Calculated properties

We ran r2SCAN+rVV10 on a neutral Ga atom on Si's site in hydrogen-covered Si(001) (2×1 reconstruction, lateral strain −3.0%) (2.22 nm² supercell) and found that its Hirshfeld charge of the Ga atom (in the top atomic layer) is 0.08 e, its Hirshfeld charge of the Ga atom (in the second atomic layer) is 0.00 e, its Hirshfeld charge of the Ga atom (in the third atomic layer (between the dimer rows)) is 0.01 e, its Hirshfeld charge of the Ga atom (in the third atomic layer (under a dimer row)) is 0.00 e, its Hirshfeld charge of the Ga atom (in the fourth atomic layer (between the dimer rows)) is 0.00 e and its Hirshfeld charge of the Ga atom (in the fourth atomic layer (under a dimer row)) is -0.01 e.